formula; symmetry; case; method; result
AlB2-type TiB₂; -; Se substitutional on B, 1 out of 16; LDA (VWN); electronic DOS in a window of about ±0.4 eV centered on the Fermi energy 0.297 states/eV per atom
ZrPtGa₂; Pnma; neutral Pt antisite on the Zr site, 32-atom supercell; PBEsol; electronic DOS in a window of about ±0.4 eV centered on the Fermi energy 0.354 states/eV per atom
MgNi2In; P4/mmm; Cu substituting for Mg, 1 in 8; HSE06; electronic DOS in a window of about ±0.4 eV centered on the Fermi energy 0.393 states/eV per atom
MgPd2Ag; P4/mmm; neutral Mg vacancy, 32-atom cell; TASK; electronic DOS in a window of about ±0.4 eV centered on the Fermi energy 0.305 states/eV per atom
CaPtAl₄; P2₁/m; In substitutional on Al (4-fold site), 1 out of 16; BLYP; electronic DOS in a window of about ±0.4 eV centered on the Fermi energy 0.331 states/eV per atom
CoPTe; Pmn2₁; neutral P monovacancy, 24-atom supercell; SG4; electronic DOS in a window of about ±0.4 eV centered on the Fermi energy 0.392 states/eV per atom
HfNbN₂; P6̄m2; Ta substitutional on Nb (site 1 of 2), 1 out of 12; PBEsol; electronic DOS in a window of about ±0.4 eV centered on the Fermi energy 0.305 states/eV per atom
Ba₂Au₃Sn₄Ge; P4̄m2; neutral Au monovacancy (4-fold site), 30-atom supercell; HISS; electronic DOS in a window of about ±0.4 eV centered on the Fermi energy 0.344 states/eV per atom
Nb₃Mn₅Co₃Al; P3m1; neutral Nb antisite on the Mn site (next to 3 Co, 3 Mn and 6 Nb), 36-atom supercell; PBEsol; "electronic DOS in a window of about ±0.4 eV centered on the Fermi energy 1.171 states/eV per atom; spin polarization near the Fermi level -1.60 %; maximum site-projected spin moment 0.494 μ_B"
CeNi2Ge2; I4/mmm; Co substituting for Ni, 25% Co; r2SCAN; "electronic DOS in a window of about ±0.4 eV centered on the Fermi energy 1.611 states/eV per atom; spin polarization near the Fermi level 30.26 %; total spin magnetic moment of the cell 2.607 μ_B; maximum site-projected spin moment 1.380 μ_B"
SrAu₂ZnSn; I4̄m2; -; HSE06; electronic DOS in a window of about ±0.4 eV centered on the Fermi energy 0.376 states/eV per atom
La₂NiCu₃Si₄; P4̄m2; Zn substitutional on Cu (site 1 of 3), 1 out of 9; r2SCAN; electronic DOS in a window of about ±0.4 eV centered on the Fermi energy 0.339 states/eV per atom